DFT results

r2SCAN gives the (0 1 0) surface plane of Sr₃In₄Al₂ [C2/m] (slab thickness = 9.7 Å) a DOS near EF (about ±0.2 eV) of 0.616 states/eV per atom. MS-B86bl gives the (112̄0) surface plane of TaNiSi [R3̄m] (slab thickness = 5.8 Å) a DOS near EF (about ±0.2 eV) of 0.753 states/eV per atom. rev-vdW-DF2 predicts that NbMo₂Se₆ [Cm] has a DOS near EF (about ±0.2 eV) of 0.416 states/eV per atom. r²SCAN+D3(BJ)-ATM gives the (1 1 0) surface plane of B2 ScZn [Pm3̄m] (slab thickness = 9.3 Å) a DOS near EF (about ±0.2 eV) of 1.202 states/eV per atom. LDA predicts that the (101̄1) surface plane of Pt₃Zn₂ [R3̄m] (slab thickness = 9.7 Å) has a DOS near EF (about ±0.2 eV) of 0.588 states/eV per atom. HSE06 gives the (1 0 1) surface plane of WMo₄Si₃ [I4/mcm] (slab thickness = 8.7 Å) a DOS near EF (about ±0.2 eV) of 0.559 states/eV per atom. SOGGA predicts that a (110)-oriented slab of MnCoPtGa (≈8 Å thick, Co → Ni substitution at the outermost Co sites) has a DOS near EF (about ±0.2 eV) of 0.442 states/eV per atom, a spin polarisation of the electronic states near the Fermi level of 10.21 % and a largest on-site spin moment of 3.800 Bohr magnetons. r²SCAN+SOC gives the (1 0 0) surface plane of BaRuZnP [P4/nmm] (slab thickness = 5.9 Å) a DOS near EF (about ±0.2 eV) of 0.612 states/eV per atom. HSE06 predicts that the (110) surface of MgScAu2 [Fm-3m] (7.0 Å film) has a DOS near EF (about ±0.2 eV) of 0.388 states/eV per atom. PBEsol gives the (1 0 0) surface plane of Y₅SnSe₄ [I4/m] (slab thickness = 13.7 Å) (remark: doubtful) a DOS near EF (about ±0.2 eV) of 0.448 states/eV per atom. PBEsol predicts that the (1 1 0) surface plane of VO₂(R) (slab thickness = 9.6 Å) has a DOS near EF (about ±0.2 eV) of 0.384 states/eV per atom, a spin polarisation of the electronic states near the Fermi level of 79.04 % and a largest on-site spin moment of 1.267 Bohr magnetons. rMS-RPBEl gives a (110)-oriented slab of Mn₂FeGa (≈8 Å thick, Ga → Sn substitution at the outermost Ga sites) a DOS near EF (about ±0.2 eV) of 0.929 states/eV per atom, a spin polarisation of the electronic states near the Fermi level of 12.94 % and a largest on-site spin moment of 3.116 Bohr magnetons. PBEsol predicts that the (1 0 0) surface plane of TlNiO₃ [Pnma] (slab thickness = 10.6 Å) has a DOS near EF (about ±0.2 eV) of 0.356 states/eV per atom, a spin polarisation of the electronic states near the Fermi level of -18.95 % and a largest on-site spin moment of 0.452 Bohr magnetons. v2-sregTM gives the (110) surface of Ta9Nb2 [C2/m] (8.9 Å film) a DOS near EF (about ±0.2 eV) of 1.193 states/eV per atom. HSEsol gives a 2D slab of Nb₂WMo₂S₁₀ [Cm] (1-layer) a DOS near EF (about ±0.2 eV) of 0.228 states/eV per atom. r²SCAN+rVV10 gives the (1 0 0) surface plane of RuRh₃ [I4/mmm] (slab thickness = 5.7 Å) a DOS near EF (about ±0.2 eV) of 1.394 states/eV per atom.